{"compound": "ordered RbAuSe₀.₅Te₀.₅", "space_group": "Amm2", "system": "(010) face, film thickness 3.5 Å", "method": "HSE06", "remark": "doubtful: the cells may differ in a second way, such as a distortion that only some of them made, so their differences needn't come from the stated change", "valence band maximum below the vacuum level [eV]": 4.5}
{"compound": "Na₄InBr₅", "system": "thin film exposing the (100) face, ~14 Å slab cut parallel to {310} of the cubic parent structure, with Ag occupying the outermost Na sites", "method": "PBEsol", "valence band maximum below the vacuum level [eV]": 4.7}
{"compound": "AuGaSe2", "space_group": "Pna21", "system": "(010) surface, 8.5 Å film", "method": "HSE06", "valence band maximum below the vacuum level [eV]": 6.3}
{"compound": "MgCu₂Se₂", "space_group": "R3̄m", "system": "(112̄0) face, film thickness 11.7 Å", "method": "vdW-DF-cx", "valence band maximum below the vacuum level [eV]": 5.0}
{"compound": "β-TaNO", "space_group": "P2₁/c", "system": "(100) face, film thickness 9.8 Å", "method": "HSE06", "valence band maximum below the vacuum level [eV]": 7.6}
{"compound": "K₄BeP₂", "space_group": "R3̄m", "system": "(112̄0) face, film thickness 11.0 Å", "method": "HSEsol", "valence band maximum below the vacuum level [eV]": 2.9}
{"compound": "YBiO₄", "space_group": "C2/c", "system": "(010) face, film thickness 5.5 Å", "method": "r²SCAN+D3(BJ)", "valence band maximum below the vacuum level [eV]": 7.2}
{"compound": "Cs₂Cd₂OSe₂", "space_group": "C2/m", "system": "(010) face, film thickness 10.8 Å", "method": "PBEsol", "valence band maximum below the vacuum level [eV]": 4.5}
{"compound": "TiGeO₄", "system": "thin film exposing the (100) face, slab thickness of about 9 Å, indexed in the ordered cell, Ti atoms nearest the surface replaced with Sn", "method": "HSE12s+SOC", "valence band maximum below the vacuum level [eV]": 7.9}
{"compound": "ordered Ga₀.₄Al₀.₆As₀.₆Sb₀.₄", "space_group": "Imm2", "system": "(100) face, film thickness 8.3 Å", "method": "PBEsol", "valence band maximum below the vacuum level [eV]": 4.8}
{"compound": "KCd2Zn2As3", "space_group": "R-3m", "system": "(11-20) surface, 8.4 Å film", "method": "SG4", "valence band maximum below the vacuum level [eV]": 3.9}
{"compound": "KRhSe₂", "space_group": "P3̄m1", "system": "(112̄0) face, film thickness 9.6 Å", "method": "PBEsol", "valence band maximum below the vacuum level [eV]": 3.6}
{"compound": "fluorite CaF₂", "system": "(311) face, film thickness 4.9 Å", "method": "LDA", "valence band maximum below the vacuum level [eV]": 7.0, "experiment": "CaF2 (Fm-3m): ionisation energy 11.96 eV (printed as work function, Fermi energy plus half the gap)"}
{"compound": "Sn₂ZnO₃", "space_group": "Pmmn", "system": "two-dimensional structure, 1 ML", "method": "optB86b-vdW", "valence band maximum below the vacuum level [eV]": 5.4}
{"compound": "HfMo₂O₈", "system": "neutral oxygen vacancy (2-fold site) in a sheet, periodic cell with 33 atoms", "method": "SCAN", "valence band maximum below the vacuum level [eV]": 6.8}
{"compound": "KLaS₂", "space_group": "R3̄m", "system": "(112̄0) face, film thickness 6.4 Å", "method": "HSE12s", "valence band maximum below the vacuum level [eV]": 4.7}
{"compound": "rhombohedral BaBiO3", "space_group": "R-3", "system": "(10-10) surface, 7.1 Å film", "method": "PBEsol", "valence band maximum below the vacuum level [eV]": 5.1}
{"compound": "Rb2ZrBr6", "system": "(111) film, about 12 Å thick (on the ordered crystal's own axes), with Cs for the outermost Rb", "method": "r2SCAN", "valence band maximum below the vacuum level [eV]": 6.4}
{"compound": "Rh2MoO6", "space_group": "P42/mnm", "system": "(001) surface, 4.5 Å film", "method": "HSE06", "valence band maximum below the vacuum level [eV]": 5.6}
{"compound": "ScMoO₄F", "space_group": "C2/m", "system": "(001) face, film thickness 14.8 Å", "method": "r²SCAN+D3(BJ)", "valence band maximum below the vacuum level [eV]": 9.3}
{"compound": "GeO₂", "space_group": "C2/m", "system": "(001) face, film thickness 6.0 Å", "method": "r2SCAN", "valence band maximum below the vacuum level [eV]": 8.8}
{"compound": "Sc₂Te₃", "space_group": "C2/c", "system": "(010) face, film thickness 12.2 Å", "method": "HSE06", "valence band maximum below the vacuum level [eV]": 5.5}
{"compound": "SrCoO₆At", "space_group": "P312", "system": "(112̄0) face, film thickness 5.2 Å", "method": "HSE06", "valence band maximum below the vacuum level [eV]": 7.1}
{"compound": "Ga₄N₂PAs", "space_group": "Cm", "system": "(010) face, film thickness 3.5 Å", "method": "LDA", "valence band maximum below the vacuum level [eV]": 5.5}